Calculated properties

Crystal  Case  Theory  Remark  Result
gaseous Fe(CO)2(NO)  name: dicarbonyl(nitrosyl)iron  ωB97M-V//ωB97X-D3(BJ)  a ground state's spin is unsure; spin-contaminated  weight of Fe-centered 3d orbitals in the relaxed anion's excess-electron orbital 93 %; weight of Fe-centered 4s orbitals in the relaxed anion's excess-electron orbital 6 %; rms radius of the added electron's orbital at the anion equilibrium geometry 0.8 Å
gaseous Fe(CO)3(NCMe)  name: (acetonitrile)tricarbonyliron  ωB97M-V//ωB97X-D3(BJ)  -  weight of Fe-centered 3d orbitals in the relaxed anion's excess-electron orbital 53 %; weight of C-centered 2p orbitals in the relaxed anion's excess-electron orbital 26 %; weight of O-centered 2p orbitals in the relaxed anion's excess-electron orbital 9 %; portion of the geometry-optimised anion's extra-electron orbital falling outside the shells occupied in the free atoms 5 %; rms radius of the added electron's orbital at the anion equilibrium geometry 1.9 Å
gaseous FeCpCl(CO)  name: carbonylchloro(cyclopentadienyl)iron  ωB97M-V//ωB97X-D3(BJ)  a ground state's spin is unsure  weight of Fe-centered 3d orbitals in the relaxed anion's excess-electron orbital 70 %; weight of C-centered 2p orbitals in the relaxed anion's excess-electron orbital 14 %; weight of O-centered 2p orbitals in the relaxed anion's excess-electron orbital 7 %; weight of Cl-centered 3p orbitals in the relaxed anion's excess-electron orbital 5 %; rms radius of the added electron's orbital at the anion equilibrium geometry 1.5 Å
gaseous Fe(C4H6)(CO)2  name: (butadiene)dicarbonyliron  ωB97M-V//ωB97X-D3(BJ)  -  weight of Fe-centered 3d orbitals in the relaxed anion's excess-electron orbital 48 %; weight of C-centered 2p orbitals in the relaxed anion's excess-electron orbital 32 %; weight of O-centered 2p orbitals in the relaxed anion's excess-electron orbital 16 %; portion of the geometry-optimised anion's extra-electron orbital falling outside the shells occupied in the free atoms 4 %; rms radius of the added electron's orbital at the anion equilibrium geometry 1.7 Å
gaseous FeCl2  name: iron dichloride  ωB97M-V//ωB97X-D3(BJ)  -  weight of Fe-centered 3d orbitals in the relaxed anion's excess-electron orbital 60 %; weight of Fe-centered 4s orbitals in the relaxed anion's excess-electron orbital 38 %; rms radius of the added electron's orbital at the anion equilibrium geometry 1.4 Å
gaseous FeCl(CO)  name: carbonylchloroiron  ωB97M-V//ωB97X-D3(BJ)  spin-contaminated  weight of Fe-centered 3d orbitals in the relaxed anion's excess-electron orbital 55 %; weight of Fe-centered 4s orbitals in the relaxed anion's excess-electron orbital 42 %; rms radius of the added electron's orbital at the anion equilibrium geometry 1.5 Å
gaseous FeH2(CO)2  name: dicarbonyldihydridoiron  ωB97M-V//ωB97X-D3(BJ)  spin-contaminated  weight of Fe-centered 3d orbitals in the relaxed anion's excess-electron orbital 63 %; weight of C-centered 2p orbitals in the relaxed anion's excess-electron orbital 21 %; weight of O-centered 2p orbitals in the relaxed anion's excess-electron orbital 14 %; rms radius of the added electron's orbital at the anion equilibrium geometry 1.5 Å
gaseous FeCl3  name: iron trichloride  ωB97M-V//ωB97X-D3(BJ)  -  weight of Fe-centered 3d orbitals in the relaxed anion's excess-electron orbital 90 %; weight of Fe-centered 4s orbitals in the relaxed anion's excess-electron orbital 8 %; rms radius of the added electron's orbital at the anion equilibrium geometry 0.9 Å
gaseous Fe(NO)2  name: dinitrosyliron  ωB97M-V//ωB97X-D3(BJ)  spin-contaminated; a species has a lower electronic state than the one used; the ion may have a lower form  weight of Fe-centered 3d orbitals in the relaxed anion's excess-electron orbital 62 %; weight of Fe-centered 4s orbitals in the relaxed anion's excess-electron orbital 33 %; rms radius of the added electron's orbital at the anion equilibrium geometry 1.4 Å